CoNiPt2 in Cmmm | rVV10 (remark: doubtful: it includes the strain energy of another functional's geometry) | energy of formation: -0.02 eV/atom
BiNaO2 in C2/c, (001)-oriented surface, slab thickness = 4.8 Å | PET-OMAD-S+D3(BJ) (machine-learned potential) | surface energy: 0.62 J/m2
CaGa4O7 in C2/c, neutral Ga vacancy (site 1 of 2), 24-atom cell | PBE0@PBE | computed gap between filled and empty levels: 2.153 eV | net spin moment of the cell: 3 μB | largest spin moment on one atom: 0.455 μB
IrCoGeSi in P21, (100) surface, 13.8 Å film | r2SCAN+rVV10 | work function: 4.66 eV
Al3As4Ga in P-43m | PBEsol | volume: 23.0 Å³/atom
AlAsBiIn in R3m, (11-20)-oriented surface, slab thickness = 15.6 Å | RPBE | electron affinity: 3.89 eV
Ge3Si2Sn in Imm2, (010)-oriented surface, 18.2 Å thick hydrogen-passivated film | HSE06@PBE | ionization energy: 4.44 eV
thortveitite (Sc2Si2O7) in C2/m, (110) surface, 10.2 Å film | PBEsol | ionization energy: 7.23 eV